Computed values

HISS run on Rb₂CuAgZn₂Se₄ (C2/m) (remark: doubtful: the cell and its end members may not have kept one structure) finished: energy of mixing from RbAgZnSe2 and RbCuZnSe2 in the Cmme structure = -0.223 meV/atom